DFT results

PBEsol + Boltzmann transport with a constant relaxation time gives SrNbO3 in Pnma (r2SCAN structure, axes a < c < b) (remark: the same calculation in r2SCAN missed its lab check on Hall coefficients for a constant mean free path) an ordinary RH (B ∥ a, B → 0, 295 K) of -3.02 ×10⁻¹⁰ m³/C, an ordinary Hall coefficient for B ∥ b and ωcτ ≪ 1 at 295 K (RH < 0 for electrons) of -2.92 ×10⁻¹⁰ m³/C, an ordinary part of the weak-field Hall coefficient at 295 K for H//c (RH < 0 if electron-like) of -2.98 ×10⁻¹⁰ m³/C and a direction-averaged ordinary low-field Hall coefficient RH at 295 K (negative for electrons) of -2.97 ×10⁻¹⁰ m³/C.
ωB97M-V/SMD//B3LYP-D4 gives the breaking of the silicon–silicon bond in SiH2(OH)-Si(SiH3)(GeH3)2 (a molecular model of SiGe) by the HF2⁻ ion in water (3 further explicit waters, etchant at 1 mol/L, associative path) (remark: this method missed its lab check; the change with temperature is unreliable) an effective activation Gibbs energy at 80 °C (maximum rise above the lowest preceding minimum, reactants included) of 58.8 kJ mol⁻¹ and a lg(k/s⁻¹) per bond from Eyring theory at 80 °C and c(etchant) = 1 mol/L of 4.2.
BEEF-vdW on rescaled rev-vdW-DF2 geometries gives W in place of one Rh atom 0.5 Å below the Si-terminated MnP-type RhSi(011) surface (axes b < a < c) (remark: the same calculation in rev-vdW-DF2 missed its lab check on pure metals) a reaction energy ΔE for host + W(s) → W-substituted host + Rh(s) of 2.85 eV and an energy of the impurity at this site relative to the same kind of site 3.3 Å deep (negative means more stable here) of 0.48 eV.
ωB97M-V/SMD//B3LYP-D4 gives the aqueous Ge–H oxidation reaction between CH3C(O)OOH and the GeH(GeH3)(OH)-H cluster model of Ge (3 further explicit waters, etchant at 1 mol/L, one-step oxidation) (remark: this method missed its lab check; B3LYP-D4 and ωB97M-V disagree, so the saddle may be misplaced; probably too high, as this functional overestimates saddles with a long O-O bond; ωB97M-V's barriers for Ge and SiGe are far above those from measured etch rates) a gas-phase electronic contribution to the activation free energy at 25 °C of 70.5 kJ mol⁻¹, a continuum solvation contribution to the Gibbs energy of activation at 25 °C of 6.5 kJ mol⁻¹, a ZPE correction to the activation free energy at 25 °C of -2.2 kJ mol⁻¹, a thermal contribution to the activation enthalpy (excluding zero-point energy) at 25 °C of 1.4 kJ mol⁻¹ and a −TΔ‡S (25 °C) of 48.0 kJ mol⁻¹.
optB88-vdW//rev-vdW-DF2 gives conversion of surface-bound cyclo[CCCH2CHCCHCHCH2] to cyclo[CCCH2CHCCCHCH2] by O adatoms, with OH* as co-product, on Rh(211) (remark: not checked against measurements) a ΔE of reaction with adsorbates at infinite separation of -0.43 eV.
DFT-r2SCAN predicts that an O atom (bonded to 1 In and 3 Zn; 3.19 Å from the defect) at an O vacancy (charge +2; the missing O was bonded to 1 In, 1 Ga and 2 Zn; nearest metals Zn at 1.9 Å, Ga at 2.0 Å, In at 2.0 Å, Zn at 2.7 Å and Zn at 3.7 Å) in a-In–Ga–Zn–O with cation ratio In:Ga:Zn = 2:1:1 (remark: such values missed their lab check; a learned potential made the glass; includes a lasting rearrangement of the glass) has a nuclear quadrupole coupling constant C_Q of ¹⁷O of 1.37 MHz and a quadrupolar asymmetry of 0.84.
rev-vdW-DF2 gives the surface reaction SiCl3F_ads → SiCl3_ads + F_ads on NiSi(111), Ni/Si termination (remark: this method missed its lab check; the path may rise further; only an estimate, as no saddle converged) an energy barrier for the surface reaction from the adsorbed initial state of 1.02 eV and a saddle-point energy with respect to the gaseous reactant of 0.63 eV.
RPBE//rev-vdW-DF2 predicts that CH3CH2CH2CH2 adsorbed on the Al/Ir-terminated IrAl(110) surface (remark: the same calculation in rev-vdW-DF2 missed its lab check) has a formation energy relative to CH4(g) and H2(g) of 3.36 eV.
scalar-relativistic r²SCAN predicts that an isolated neutral P–In atom pair (lowest electronic state found, spin-unrestricted) has an expectation value of S² at a separation of 1.2 Å of 0.00, an expectation value of S² at a separation of 1.3 Å of 0.00, an expectation value of S² at a separation of 1.4 Å of 0.00, an expectation value of S² at a separation of 1.5 Å of 0.00, an expectation value of S² at a separation of 1.6 Å of 0.00 and an expectation value of S² at a separation of 1.8 Å of 0.00.
PBEsol at r²SCAN's lattice predicts that the (H_i + Ge_Si) complex in 4H-SiC in P6_3mc (4H polytype, charge +1, Cs symmetry) has a length of the defect's H-C bond of 1.134 Å.
DFT-r2SCAN predicts that the 12 O atoms (those within 4 Å of the defect) at an O vacancy (charge 0; the missing O was bonded to 3 In and 1 Ga; nearest metals In at 2.0 Å, Ga at 2.0 Å, In at 2.2 Å, In at 2.5 Å and Zn at 3.5 Å) in low-density a-InGaZnO4 model with ρ = 4.75 g·cm⁻³ (remark: not checked against measurements; a learned potential made the glass) has an initial-state contribution to the mean oxygen 1s binding-energy shift from the same atoms in the absence of the defect of -0.03 eV.
PBEsol (partly with r²SCAN force constants) + T-matrix and Boltzmann transport gives S_P in zinc blende InP (charge +1, no free-carrier scattering) (remark: the same calculation in r2SCAN missed its lab check on dopants that give free carriers; the defect's scattering is probably a little low) a concentration of defects at which the phonon thermal conductivity at room temperature falls by 10% of 2.6e+19 cm⁻³ and a concentration of defects at which the phonon thermal conductivity at room temperature falls by 50% of 4.7e+20 cm⁻³.
DFT-r2SCAN predicts that a Zn atom (bonded to 4 O; 3.89 Å from the defect) (the higher in shift of 2 such) at an O vacancy holding one H (charge -1; as H on metal; the missing O was bonded to 1 In and 3 Zn; nearest metals Ga at 1.5 Å, In at 1.8 Å, Zn at 2.5 Å, Zn at 2.6 Å and Zn at 3.3 Å) in a-In–Ga–Zn–O with cation ratio In:Ga:Zn = 1:1:4 (remark: not checked against measurements; a learned potential made the glass; metals trap two of the electrons, and in HSE06 such forms are almost never as stable as charge +1; without the cell's charged background, about 0.2 eV higher per unit of positive charge; with the core hole its sign may differ) has an initial-state contribution to the Zn 1s binding energy shift from the average over Zn atoms in the defect-free film of 0.34 eV and an initial-state Zn 1s core-level shift (CLS) from the same atom's binding energy in the pristine structure of -0.14 eV.
CCSD(T)//ωB97X-D3(BJ) predicts that the gas-phase ion-pair formation e⁻ + PH2(NMe2) → PH2⁻ + NMe2⁺ + e⁻ (remark: not checked against measurements; a ground state's spin is unsure; the ion is taken intact, though it has a lower isomer) has a thermodynamic energy threshold E_thr at 0 K of 10.53 eV.
a collision-limit estimate on r²SCAN-D4//PBE0-D3(BJ) with Lindemann falloff predicts that the gas-phase reaction Rh(acac)(cod) → Rh(acac) + cod (acac: acetylacetonate, cod: 1,5-cyclooctadiene) (remark: not checked against measurements; a ground state's spin is unsure) has a decadic logarithm of the maximum rate coefficient in s⁻¹ at 300 °C in 100 Pa of N2 of -15.4.
optB88-vdW//r²SCAN+rVV10 gives the reaction MoOF4 → MoOF3* + F* on a-MoO3 surface (4.1 OH nm⁻²) representing the native oxide of molybdenum (1.46 nm² cell) (remark: not checked against measurements; one patch of a glass that a learned potential made) a reaction energy from the separated reactants to the adsorbed products of -0.75 eV.
ωB97X-D3(BJ) predicts that gaseous SH(OiPr)⁺ (doublet, cation of: hydrido(isopropoxo)sulfur) (remark: the ion is at best metastable) has a S–H distance (center to ligand) of 1.357 Å, an interatomic distance d(S-O) of 1.551 Å and a ∠H–S–O of 96 deg.
optB86b-vdW gives a stack of α-In2Se3 (fourfold side down), α-In2Se3 (fourfold side up) and α-In2Se3 (fourfold side down) (bottom to top) in AbBcA CbAaC BcCaB stacking (sites lettered from the bottom, anions in capitals) (remark: not checked against measurements) an out-of-plane distance between the interfacial atomic planes of layers 1 and 2 from the bottom of 2.927 Å and an out-of-plane distance between the interfacial atomic planes of layers 2 and 3 from the bottom of 3.027 Å.
ωB97X-D3(BJ) predicts that gaseous RuH(PF3)⁻ (triplet, anion of: hydrido(trifluorophosphine)ruthenium) has a Hirshfeld charge of the ruthenium atom of -0.23 e, a Hirshfeld charge of the hydrogen atom of -0.30 e, a sum of Hirshfeld atomic charges over the PF₃ ligand of -0.47 e, a Hirshfeld spin population on the Ru atom of 2.09, a Hirshfeld spin population on the H atom of 0.00 and a Hirshfeld spin population on the trifluorophosphine ligand of -0.10.
DFT-r2SCAN predicts that polar orthorhombic (space group No. 29) ZrO2 co-substituted with Ga (3.12% of cation sites) and Sc (3.12% of cation sites) plus compensating O-site vacancies (1.56% of O sites) (stress-free, one quasi-random Zr30GaScO63 cell, single domain, axis 1 the long one and 3 along the polarization as counted from fluorite) (remark: not checked against measurements) has a piezoelectric coefficient e33 of -1.22 C/m2, a piezoelectric coefficient e31 of -1.69 C/m2, a piezoelectric coefficient e32 of -1.75 C/m2, a piezoelectric coefficient e15 of -0.25 C/m2 and a piezoelectric coefficient e24 of 0.77 C/m2.
r²SCAN+rVV10 gives rock salt GaN with Dy on 25% of the cation sites (stress-free, one quasi-random Ga36Dy12N48 cell) a V per cation of 22.62 Å^3.
transition-state theory on r²SCAN+rVV10 predicts that one H2 molecule on free-standing monolayer h-BN with a ten-atom hole (two fused rings) whose 8 rim atoms each carry one H (the relaxed defect's two sides differ, and one is called the upper) (remark: not checked against measurements; rough, by a factor of ten or more; no tunnelling) has a decadic logarithm of the sheet penetration rate (s⁻¹ per opening, from free gas at 1 bar, 25 °C) of 6.0, a base-10 logarithm of the per-pore translocation prefactor in s⁻¹ from the gas phase at 1 bar and 25 °C of 6.9, a decadic logarithm of the sheet penetration rate (s⁻¹ per opening, from free gas at 1 bar, 400 °C) of 7.1 and a base-10 logarithm of the per-pore translocation prefactor in s⁻¹ from the gas phase at 1 bar and 400 °C of 7.5.
transition-state theory on r²SCAN-D4//ωB97M-V gives the gas-phase reaction In(NEt2)3 + H2S → In(NEt2)2(SH) + HNEt2 (remark: not checked against measurements; the reactants first form a complex; the barrier from the reactants' complex may be much higher) a log10 k_eff (s⁻¹) per molecule at 100 Pa co-reactant pressure and 200 °C of 5.0, a log10 k_eff (s⁻¹) per molecule at 100 Pa co-reactant pressure and 300 °C of 4.3 and a log10 k_eff (s⁻¹) per molecule at 100 Pa co-reactant pressure and 400 °C of 3.9.
HSE06 on r²SCAN geometries gives an O atom (bonded to 2 Ga and 1 Zn; to 1 In, 2 Ga and 1 Zn without the defect; 2.79 Å from the defect) at interstitial H (charge -1; as a hydroxyl; nearest metals In at 2.5 Å, Zn at 2.5 Å, In at 2.9 Å, Zn at 3.0 Å and In at 3.2 Å) in a-In–Ga–Zn–O with cation ratio In:Ga:Zn = 2:2:1 (remark: such values missed their lab check; a learned potential made the glass; metals trap two of the electrons, and in HSE06 such forms are almost never as stable as charge +1; includes a lasting rearrangement of the glass) a nuclear quadrupole coupling constant C_Q of ¹⁷O of 3.92 MHz.